Computed values

Ta2Nb3 (space group I4/mmm); LDA; energy of formation 0.0 eV/atom
tetragonal Pb2NbO4 (space group I4/mmm); PBEsol; energy of formation -1.8 eV/atom
tetragonal Mn4Pt5 (space group I4/mmm); r2SCAN; energy of formation -0.6 eV/atom
trigonal In2Al4As5Bi (space group P3m1); PET-MAD-S 1.6 (machine-learned potential); energy of formation -0.4 eV/atom
rhombohedral Mg5ZnSSe5 (space group R3); PBEsol; energy of formation -1.2 eV/atom
tetragonal RbKSc2Sb2O (space group I4mm); vdW-DF-C09 (remark: doubtful: it includes the strain energy of another functional's geometry); energy of formation -1.5 eV/atom
tetragonal Hf5AlRh4 (space group P4/mmm); PET-OMat-S (machine-learned potential); energy of formation -0.7 eV/atom
tetragonal Ti4CuNi (space group P4/mmm); PBEsol; energy of formation -0.2 eV/atom
hafnium indium carbide MAX phase; LDA (remark: doubtful: it includes the strain energy of another functional's geometry); energy of formation -0.8 eV/atom
C22F14 (space group C2/m); r²SCAN+D3(BJ); energy of formation -0.6 eV/atom
rhombohedral In4BSb5 (space group R-3m); r2SCAN; energy of formation 0.2 eV/atom
chalcopyrite cadmium germanium diarsenide (space group I-42d); WC (remark: doubtful: it includes the strain energy of another functional's geometry); energy of formation 0.0 eV/atom; vs expt.: formation enthalpy -64.8 kJ/mol, or -0.168 eV/atom